Ga2AlP2As [Cm], (010) surface, 5.9 Å film / revPBE+D3(BJ) (remark: doubtful: it includes the strain energy of another functional's geometry) / surface energy: 1.21 J/m²
rutile O2Ru(001) surface, d_slab = 6.2 Å / CHGNet 0.3.0 (machine-learned potential) / surface energy: 1.12 J/m²
rock-salt CsCl [Fm-3m], (110) surface, 22.5 Å film / SCAN (remark: doubtful: it includes the strain energy of another functional's geometry) / surface energy: 0.22 J/m²
ferruccite (BF4Na) [Cmcm], (001)-oriented surface, d_slab = 3.4 Å / PBE (remark: doubtful: it includes the strain energy of another functional's geometry) / surface energy: 0.10 J/m²